{"compound": "Sr2CdAs2", "space_group": "Cmc2_1", "method": "r2SCANh", "calculated minimum direct band gap [eV]": 1.39, "crystal density [g/cm^3]": 5.02}
{"compound": "CoIrP4", "space_group": "P2_1", "method": "HSE06 hybrid DFT", "calculated minimum direct band gap [eV]": 1.42, "calculated E_gap with SO coupling [eV]": 1.08}